tungsten molybdenum nitride (WMoN) (space group Imma, no. 74)
functional: GAM
formation energy: 0.28 eV per atom

cadmium scandium germanide (Cd2ScGe) (space group P4/mmm, no. 123)
functional: GGA-PBEsol
formation energy: -0.38 eV per atom

BaSrAsI (space group R3m, no. 160)
functional: HSE
formation energy: -1.68 eV per atom

ordered TiZrGe0.5Si0.5 (space group P4mm, no. 99)
functional: r²SCAN
formation energy: -0.48 eV per atom

Na2Ag2Al intermetallic (space group Immm, no. 71)
functional: r2SCAN+SOC
formation energy: 0.01 eV per atom

Cd3S2Se (space group Immm, no. 71)
functional: LDA
formation energy: -0.55 eV per atom

mercury zinc sulfide (HgZn2S3) (space group C2, no. 5)
functional: PET-OMat-S (machine-learned potential)
formation energy: -0.45 eV per atom

ordered LiTlS0.5TeSe0.5 (space group C2, no. 5)
functional: GGA-PBEsol
formation energy: -0.50 eV per atom

Pd5Zn intermetallic (space group Cmmm, no. 65)
functional: MS-PBEl
formation energy: -0.23 eV per atom

lanthanum silver cadmium arsenide (LaAgCdAs2) (space group P3m1, no. 156)
functional: LAK
remark: doubtful: it includes the strain energy of another functional's geometry
formation energy: -0.78 eV per atom

lanthanum zirconium arsenide (LaZrAs2) (space group R-3m, no. 166)
functional: r2SCAN+rVV10
formation energy: -1.57 eV per atom

Y2AuCu intermetallic (space group P4/mmm, no. 123)
functional: r2SCAN+D3(BJ)-ATM
formation energy: -0.59 eV per atom

molybdenum platinum selenide (Mo3PtSe8) (space group R-3, no. 148)
functional: LDA
remark: doubtful: it includes the strain energy of another functional's geometry
formation energy: -0.23 eV per atom

rhombohedral LaGaO3
functional: MS0
formation energy: -2.89 eV per atom

InAl2BAs4 (space group R3m)
functional: r²SCAN
formation energy: -0.22 eV per atom

Zn4Si (space group I4/m)
functional: LDA
formation energy: 0.16 eV per atom